DFT results

CH3-precovered Rh(211) (7.5 CH3 per nm²) with adsorbed CH2, 1.07 nm² of surface per periodic cell by rev-vdW-DF2 (remark: an adsorbed state may be short-lived) → shortest C-Rh distance (adsorbate C, surface Rh) 2.01 Å, d(C–H) in the adsorbate 1.10 Å